DFT results

hydroxylated monoclinic HfO2(-111), with 2.3 terminal OH and 2.3 bridging OH per nm², surface Hf atom (bonded to 7 O and H; 2.0 Å below the adsorbate-free surface's top heavy atom) beside intact adsorbed trisilylamine, coverage 0.76 per nm² / HSE06 ΔSCF on r²SCAN+rVV10 geometries (remark: its lab check passed, but had no case like this; its calibration, in a metal, may not carry over; less sure for a transition metal in a compound) / Hf 4f7/2 XPS peak position on a binding-energy scale zeroed at the adsorbate-free surface's vacuum level and calibrated with one measured line: 21.50 eV
addition of one electron and one H⁺ to [VOF(OH)(H2O)3]⁺ to give [VOF(H2O)4]⁺ in aqueous solution / ωB97M-V/SMD//B3LYP-D4 with 12 explicit outer waters (remark: the method's mean absolute error on like measurements is 0.19 V) / E°_red (vs. SHE): 1.49 V
the gas-phase dissociation InH2(NH3) → InH(NH3) + H / B2GP-PLYP-D3(BJ)//ωB97X-D3(BJ) (remark: not checked against measurements) / 0 K bond dissociation energy: 1.52 eV
Mo(CH3NCH2) adsorbed on Si-terminated Mo3Si(110) / RPBE//rev-vdW-DF2 (remark: the same calculation in rev-vdW-DF2 missed its lab check) / formation energy taking Mo(s), CH4(g), NH3(g) and H2(g) as the reference states: 3.15 eV
amorphous multicomponent oxide with In, Ga and Zn cations in a mole ratio of 4:2:3, O atom (bonded to 2 In and 2 Zn; 2.72 Å from the defect) at interstitial H (charge +1; as a hydroxyl; nearest metals Zn at 2.3 Å, Zn at 2.4 Å, Zn at 2.4 Å, In at 2.5 Å and Ga at 3.0 Å) / r²SCAN (remark: such values missed their lab check; a learned potential made the glass; the sign means little, as η is near 1) / ¹⁷O quadrupolar coupling constant C_Q: 1.66 MHz / asymmetry parameter of the nuclear quadrupole interaction: 0.95
wurtzite-type AlN with lutetium substituted on 16.7% of the cation sites, (0001) film, εxx = εyy = +2%, single SQS cell (Al40Lu8N48), single ferroelectric domain / LDA (remark: not checked against measurements) / C11: 306 GPa / C12: 127 GPa / C13: 123 GPa / C33: 232 GPa / C44: 110 GPa
gaseous PtO⁻, doublet, anion of: platinum monoxide / ωB97X-D3(BJ) / Hirshfeld partial charge on platinum: -0.50 e / Hirshfeld partial charge on oxygen: -0.50 e / Hirshfeld Nα − Nβ for the Pt atom: 0.53 / Hirshfeld Nα − Nβ for the O atom: 0.47
Ti(CH3C(CH2)CH3)I3 on the Al termination of Al3Ti(110) / rev-vdW-DF2 (remark: some starts fell apart, so it may be short-lived) / net QTAIM charge on the adsorbate: -2.08 e / ΔΦ upon adsorption (1 adsorbate per 1.4 nm²): 0.12 eV / highest-frequency harmonic mode of the adsorbate: 3000 cm^-1
Σ25 (534)[11-2] symmetric tilt grain boundary in diamond-cubic Si / r²SCAN / r_min(Si–Si): 2.27 angstrom
Ti-doped t-ZrO2 (P42/nmc, 3.12% Ti on cation sites), cell and ions relaxed to zero stress, single Zr31TiO64 SQS cell / r²SCAN+rVV10 / average volume per cation: 33.50 Å3
amorphous InGaZnO4 of low density (5.53 g/cm³), O atom (bonded to 3 In; 3.49 Å from the defect) at an O vacancy (charge 0; the missing O was bonded to 2 In and 2 Ga; nearest metals Ga at 1.7 Å, In at 1.8 Å, In at 2.4 Å, Ga at 2.5 Å and In at 3.3 Å) / r²SCAN (remark: not checked against measurements; a learned potential made the glass; with the core hole its sign may differ) / O 1s binding energy shift without final-state effects, relative to the O average in the defect-free film: -0.33 eV / O 1s binding energy shift without final-state effects, relative to the same atom in the absence of the defect: -0.22 eV
the reaction NH3* + O* → NH2* + OH* on Si-terminated C54-TiSi2(111) / optB88-vdW//rev-vdW-DF2 (remark: the same calculation in rev-vdW-DF2 missed its lab check) / activation barrier with respect to the separately adsorbed reactants: 0.60 eV